Computed values

According to r²SCAN, CuGdOS (space group P4/nmm) has a n(O 2p) per atom summed over filled states of 4.8, an occupied O 2p band centre relative to the VBM of -3.76 eV, a n(S 3p) per atom summed over filled states of 4.9 and an occupied S 3p band centre relative to the VBM of -3.90 eV.
According to r²SCAN, cubic CaRbF3 has an elastic constant C11 of 121 GPa, an elastic constant C12 of 22.1 GPa and an elastic constant C44 of 20.9 GPa.
According to r²SCAN, Cd2OS (space group P3m1) has an ε2^inter(3 eV) of 1.7 and an ε2^inter(5 eV) of 3.3.
According to r2SCAN+rVV10, C11H22N2S4 (space group P21) has a splitting of the top two valence bands of 0.00 eV.
At the HSE level, TcZn2CaN4 (space group Pmn21) shows a calculated minimum vertical gap between the valence and conduction bands of 1.51 eV.
According to r²SCAN, ZnAu5Ag6 (space group C2/m) has a Zn-site Vzz of 1.89 ×10²¹ V/m², a zinc electric field gradient (EFG) asymmetry parameter of 0.35, a magnitude of CQ(Zn) of 5.57 MHz and a highest Zn NQR frequency of 1.63 MHz.
At the r2SCAN+U level, CrSbP2O8 (space group P21/m) shows a formation energy from the elements of -2.21 eV per atom.
At the r²SCAN level, TbFe4P12 (space group Im-3) shows an average QTAIM charge of Tb of 1.76 e, an average QTAIM charge of Fe of 0.27 e and an average QTAIM charge of P of -0.24 e.
According to r²SCAN, Zr5TiRh6 (space group C2/m) has an elastic constant C46 of 2.6 GPa.
At the r²SCAN level, LaCuAu (space group P-6m2) shows a spectral position of the reflectivity minimum of 510 nm and a dip reflectance of 39 %.
At the r2SCAN+rVV10 level, Tl3At2Br (space group Immm) shows a density-of-states mass of conduction electrons of 0.70 m_0, a NC (300 K) of 1.5e+19 cm⁻³, an energy separation to the next conduction band of 0.95 eV, a mh* of 0.40 m_0, an effective hole mass for density of states calculations of 0.78 m_0 and a 300 K effective density of valence-band states NV of 1.7e+19 cm⁻³.
According to r2SCAN+rVV10, IrK2Br6 (space group C2/m) has a net magnetization of 0.11 μB per atom.